First-principles data

Calculations on SrCaNi2Ag2Si4 in C222 with AM05 yield a density of states N(E) averaged over approximately EF ± 0.4 eV of 0.530 states/eV per atom and a ΔE_mix vs. I-4m2 CaNiAgSi2 and I-4m2 SrNiAgSi2 of 3.859 meV atom⁻¹. Calculations on CuPbSeTe in Amm2 with r2SCAN+rVV10 yield a density of states N(E) averaged over approximately EF ± 0.4 eV of 0.408 states/eV per atom and a frequency of the highest optical mode at Γ in the computed cell of 191.4 cm^-1. With optB88-vdW, we obtain for Ta6Ag3Au in Amm2 a density of states N(E) averaged over approximately EF ± 0.4 eV of 0.598 states/eV per atom. Calculations on Ta4GeSi7 in Pmm2 with BEEF-vdW yield a density of states N(E) averaged over approximately EF ± 0.4 eV of 0.289 states/eV per atom. Calculations on VZn3 in Fmmm with DFT (PBEsol) yield a density of states N(E) averaged over approximately EF ± 0.4 eV of 0.729 states/eV per atom, a spin polarization around the Fermi energy of 57.23 %, a frequency of the highest optical mode at Γ in the computed cell of 259.3 cm^-1 and a maximum spin magnetic moment on a single atom of 2.007 μB. With r2SCAN+SOC, we obtain for BaYZn4 in C2/m a density of states N(E) averaged over approximately EF ± 0.4 eV of 0.659 states/eV per atom. Calculations on LaCoNiGa5 in Imm2 with WC yield a density of states N(E) averaged over approximately EF ± 0.4 eV of 0.426 states/eV per atom. With WC, we obtain for Nb2MoCN2 in Amm2 a density of states N(E) averaged over approximately EF ± 0.4 eV of 0.227 states/eV per atom. Calculations on Y6AlGaN2 in Fm-3m with vdW-DF-cx yield a density of states N(E) averaged over approximately EF ± 0.4 eV of 0.377 states/eV per atom and a frequency of the highest optical mode at Γ in the computed cell of 444.4 cm^-1. Calculations on MoNi4 in I4/m with DFT (PBEsol) yield a density of states N(E) averaged over approximately EF ± 0.4 eV of 1.078 states/eV per atom. Calculations on HfZrNbN3 in P63mc with HISS yield a density of states N(E) averaged over approximately EF ± 0.4 eV of 0.131 states/eV per atom. With r2SCAN+rVV10, we obtain for CoAgNi4Ga2 in I4/mmm a density of states N(E) averaged over approximately EF ± 0.4 eV of 0.534 states/eV per atom, a spin polarization around the Fermi energy of -38.37 %, a maximum spin magnetic moment on a single atom of 1.986 μB and a ΔE_mix vs. P4/mmm CoNi2Ga and P4/mmm AgNi2Ga of 26.87 meV atom⁻¹.